DFT results

Hf$_{3}$NbC$_{4}$ (hafnium niobium carbide) in R$\bar{3}$m, rhombohedral, substitutional phosphorus on the carbon site (PC) (next to 6 Hf), site fraction 1/16 by DFT (PBE) -> substitution energy 0.83 eV
TaMo in Pm-3m by PET-OMAD-S (machine-learned potential) -> energy of mixing from Mo and Ta in the Im-3m structure -171.0 meV/atom
hexagonal antiperovskite BiBa$_{3}$N by HSE06 hybrid DFT -> calculated band gap 1.42 eV
monoclinic hafnia in P2$_{1}$/c, monoclinic by HSE06@PBE -> calculated band gap 5.86 eV [experiment: band gap 6.0 eV (monoclinic, approximate)]
intermetallic CoAg in P$\bar{6}$m2, hexagonal, (11$\bar{2}$0) slab, t$_{film}$ = 6.7 Å by DFT (PBEsol) -> surface energy 1.31 J/m²
HfSeTe, sheet, under +2.4% of biaxial strain in its plane by PW91 -> work function 4.96 eV
InAlO$_{3}$ (indium aluminum oxide) in C2/m, monoclinic by MACE-MPA-0 (machine-learned potential) -> volume 11.2 Å³ per atom
TiO2 in P63/mmc by DFT (PBEsol) -> static dielectric constant 7.0 [experiment: TiO2 (phase not stated): static permittivity 90 (ceramic, typical value, at 60 Hz)]
Al$_{2}$H$_{3}$P$_{3}$O$_{9}$ in P6$_{3}$/m, hexagonal by HSE06@PBE -> calculated widest gap near the Fermi level 8.171 eV, calculated gap between filled and empty levels 8.171 eV
Co$_{2}$AsI in P$\bar{6}$m2, hexagonal by DFT (PBE) -> density of states within about 0.2 eV of the Fermi level 0.809 states/eV per atom, mean Fermi velocity 2.928 10⁵ m/s
Hf$_{3}$CN$_{2}$ in Immm, orthorhombic, (001) slab, t$_{film}$ = 4.8 Å by DFT-LDA -> work function 2.90 eV
Ti2IrCo in P4/mmm, neutral Co-on-Ti antisite, 32-atom cell by DFT (PBE) -> density of states within about 0.4 eV of the Fermi level 0.825 states/eV per atom
SnGeO$_{4}$, (100)-oriented film, ~10 Å slab cut parallel to the {110} planes of the tetragonal parent structure by DFT (PBEsol) -> electron affinity 7.12 eV
W$_{3}$MoS$_{8}$ (tungsten molybdenum sulfide) in Cm, monoclinic, nanosheet, 2 layers thick by PBE+D3(BJ) -> cleavage energy 0.58 J/m²
MoSeTe, neutral tellurium antisite on the selenium site (TeSe) (site 1 of 2) in a sheet, 36 atoms/cell by r2SCAN meta-GGA -> height between the outermost atoms 3.935 Å, mean outward shift of the defect site's first shell of neighbours 0.025 Å, largest shift of a host atom 0.070 Å
Pd$_{4}$Se$_{4}$Te$_{3}$S in P1, triclinic by PET-OMAD-S (machine-learned potential) -> volume 20.8 Å³ per atom